crystal & symmetry & functional & remark & In$_2$Ga$_2$PAs$_3$–In$_2$Ga$_2$PSb$_3$ mixing energy (Pmm2 endmembers as reference) [meV per atom] \\
\hline
As$_3$Ga$_4$In$_4$P$_2$Sb$_3$ & No. 5 & LAK & doubtful: it includes the strain energy of another functional's geometry & 15.32 \\